FeIr2 (P21/m) by vdW-DF2 → average DOS within approximately ±0.4 eV of the Fermi level 1.026 states/eV per atom, highest spin moment of any atom 2.394 μ_B
AsLaPdRhSb (P4/nmm) by DFT-PBEsol → lowest ω_opt(Γ) (< 0 if imaginary) 44.15 cm^-1
AsCu3Pd4 (I4/mmm), Ge substitutional on As, 1-in-4 replacement by DFT (r2SCAN) → substitution energy E_sub -0.62 eV
(0 0 1)-oriented GaO4V surface (C2/m), 18.6-Å-thick slab by optB88-vdW → ionization potential (IP) 7.16 eV
ordered Mg0.25Zn0.75S (P3m1), Br substitutional on S (site 7 of 8), 1-in-24 replacement by DFT (LDA) (remark: doubtful) → total spin magnetic moment of the cell 0.004 μ_B, highest spin moment of any atom 0.000 μ_B
(1 0 0)-oriented Al4CuNiRu2 surface (I4mm), 4.0-Å-thick slab by r2SCAN+rVV10 → average DOS within approximately ±0.2 eV of the Fermi level 0.604 states/eV per atom
Al4MoNbNi2 (P-4m2), neutral Al antisite on the Ni site, 32 atoms per supercell by hybrid DFT (HSE06) → average DOS within approximately ±0.4 eV of the Fermi level 0.556 states/eV per atom
Al6PAs5 (C222), neutral P-on-Al antisite (next to 3 As and 1 P), 48-atom cell, from the pure elements by PET-OMat-S (machine-learned potential) → E_form 2.56 eV
Rh8Ni (I4/mmm), (110) surface, 22.5 Å film by r2SCAN+rVV10 → surface energy σ 2.99 J m-2
HgO3Si (R-3c) by TM → volume 9.6 Å^3/atom
Ba2CaCr2O6 (I4/mmm) by PBEsol+DMFT → largest long-lived d-shell local moment in the paramagnetic state 2.886 μ_B, largest unscreened (instantaneous) d-shell local moment 3.036 μ_B
CuNb3Ru4 (I4/mmm) by DFT (r2SCAN) → average DOS within approximately ±0.2 eV of the Fermi level 0.294 states/eV per atom
Al2Cu9Sc (C2/m) by DFT-PBEsol → average DOS within approximately ±0.4 eV of the Fermi level 0.467 states/eV per atom
Co3Rh (P4/mmm) by OFR2 → net spin moment 1.46 μ_B/atom
As2In6PSb3 (P3m1), Te substitutional on As (site 2 of 2), 1-in-6 replacement by DFT (r2SCAN) → a 4.496 Å, c-axis lattice parameter 21.90 Å, average distance from the dopant site to its 4 nearest neighbors 2.944 Å, change in cell volume per atom 1.968 %
PoY (Fm-3m) by rev-vdW-DF2 → average DOS within approximately ±0.4 eV of the Fermi level 0.644 states/eV per atom
In3PdSc4, (110)-oriented slab, ~9 Å thick, indexed on the ordered crystal's axes, outermost In replaced by Tl by HSE12s → calculated electronic band gap 0.00 eV
SrPb4Se4S (Immm) by PET-OMat-S (machine-learned potential) → compression modulus 46 GPa
Cs2LuAgCl6 (Fm-3m), neutral Ag-on-Cs antisite, 40-atom cell, from the pure elements by r2SCAN+D3(BJ) → E_form 4.66 eV
GeHgK2Se4 (I-42m) by DFT (LDA) → calculated electronic band gap 1.45 eV
IrRh2Zn3Zr3 (P31m), neutral interstitial N atom, 27 atoms per supercell by DFT (r2SCAN) → average DOS within approximately ±0.4 eV of the Fermi level 0.628 states/eV per atom
(10-10)-oriented AuO2Rh surface (P63/mmc), 13.3-Å-thick slab by HISS+SOC → EA 3.98 eV
WCrB (Pnma), (100) surface, 8.8 Å film by DFT (r2SCAN) → electron work function 4.88 eV
MgLaPd (P-62m) by DFT-PBEsol → average DOS within approximately ±0.4 eV of the Fermi level 0.736 states/eV per atom
xifengite (Fe5Si3), vanadium substitutional on Fe (8-fold site), 1-in-20 replacement by hybrid DFT (HSE06) → average DOS within approximately ±0.4 eV of the Fermi level 0.240 states/eV per atom, spin polarization near EF -23.38 %, total spin magnetic moment of the cell 39.94 μ_B, highest spin moment of any atom 2.603 μ_B
stannite-type CuGaS4Zn2, Br substitutional on S, with 12.5% bromine by DFT-PBEsol → calculated maximum bandgap in the neighbourhood of the Fermi energy 0.800 eV, calculated occupied-unoccupied gap 0.000 eV
Al4In2P5Sb (P3m1), neutral interstitial Cu atom, 36-atom supercell, referenced to the pure elements by TPSS (remark: doubtful: it includes the strain energy of another functional's geometry) → E_form 1.69 eV
Al3Fe2Ru (P4/mmm) by HISS → net spin moment 0.83 μ_B/atom
Ca2Sn3O8 (C2/m), Ga substituting for Sn (site 1 of 2), 1 in 6 by hybrid DFT (HSE06) → substitution energy E_sub 2.20 eV
IrNi3CuAl5 (P4mm), (110) surface, 4.1 Å film by DFT (LDA) → electron work function 4.80 eV
CaMoO3 (Pnma), Sb substitutional on Ca, with 12.5% antimony by hybrid DFT (HSE06) → average DOS within approximately ±0.4 eV of the Fermi level 0.217 states/eV per atom
MnO6PdPt (P312) by r2SCAN+rVV10 → theoretical density 7.546 g/cm3, mean nearest-neighbor separation 1.947 Å, a 5.224 Å, c-axis lattice parameter 4.212 Å, average nearest-neighbor distance around Pd (CN = 6) 2.012 Å, average nearest-neighbor distance around Pt (CN = 6) 2.017 Å